Computed values

| formula | space group | system | theory | remark | result |
|---|---|---|---|---|---|
| chalcopyrite GaAgS₂ | - | (100) plane strained biaxially by +1.6%, remaining dimensions unchanged | PBEsol | - | mh* (harmonic average over directions) 0.345 m₀; E_strain 4.560 meV atom⁻¹; average in-plane stress (tensile positive) 2.265 GPa |
| hexachlorobenzene (C₆Cl₆) | - | - | BEEF-vdW | doubtful | mh* (harmonic average over directions) 3.676 m₀ |
| AgKGe₂H₆ | Pm | - | r2SCAN+rVV10 | - | mh* (harmonic average over directions) 0.678 m₀ |
| GaInLi₂Se₂Te₂ | Aem2 | - | r2SCAN | doubtful | mh* (harmonic average over directions) 0.883 m₀ |
| C₂₆H₁₆Te₂ | P2₁/c | - | rVV10 | - | mh* (harmonic average over directions) 2.210 m₀; shear modulus (VRH average) 4.93 GPa; E_VRH 13.35 GPa; Poisson's ratio from the Hill-averaged bulk and shear moduli 0.353 |
| spinel Al₂CdO₄ | Fd3̄m | at 4 gigapascals | r2SCAN | doubtful | mh* (harmonic average over directions) 0.787 m₀ |
| Al₂AuAgS₄ | P222₁ | - | r2SCAN | doubtful | mh* (harmonic average over directions) 0.972 m₀ |
| ZrLi₂Rb₂Se₄ | C222 | - | PBEsol | - | mh* (harmonic average over directions) 0.908 m₀; shear modulus (VRH average) 9.71 GPa; E_VRH 24.46 GPa; Poisson's ratio from the Hill-averaged bulk and shear moduli 0.259; longitudinal wave velocity of the polycrystalline aggregate 2.823 km/s |
| TaSrCl₇ | P2₁/m | - | r2SCAN | - | mh* (harmonic average over directions) 1.834 m₀ |
| Mg2CdHg2Te5 | C2221 | - | r2SCAN+rVV10 | - | mh* (harmonic average over directions) 0.227 m₀; E − E(C222 ordering) -0.003 meV atom⁻¹ |
| C₆H₆BrN | P2₁/m | at 1.5 gigapascals | HSE06+D3(BJ) | doubtful | mh* (harmonic average over directions) 3.897 m₀ |
| GaAl7P2As6 | Pm | - | HLE17 | - | mh* (harmonic average over directions) 0.304 m₀ |